First-principles data

At the DFT (r2SCAN) level, Rb5IO6 [C2/m] shows a ΔEf of -1.29 eV atom⁻¹.

At the optB86b-vdW level, Bi2ZnO4 [Cmmm] shows a ΔEf of -1.18 eV atom⁻¹.

At the r2SCAN+U level, LiCoAsO4 [Pnma] shows a ΔEf of -1.71 eV atom⁻¹.

At the DFT (r2SCAN) level, B2O3 [R3] shows a ΔEf of -2.50 eV atom⁻¹. Experiment gives B2O3 (hexagonal, P3121) a formation enthalpy of -1272.8 kJ/mol (298 K).